DFT results

Crystal, Symmetry, Case, Method, Remark, Result
monoclinic HfO2, P21/c, "(110) surface, 3.6 Å film", HSE12, doubtful: it includes the strain energy of another functional's geometry, surface energy 1.24 J/m2
WPtCu, P4/nmm, "neutral H interstitial (Hᵢ), supercell size: 54 atoms", PBEsol, -, density of states within about 0.4 eV of the Fermi level 0.374 states/eV per atom
HfZrSnSe₆, -, freestanding sheet, PBEsol, -, electron affinity 5.66 eV
MgWRh6, P4/mmm, "Ca substituting for Mg, 1 in 4", r2SCAN, -, density of states within about 0.4 eV of the Fermi level 0.807 states/eV per atom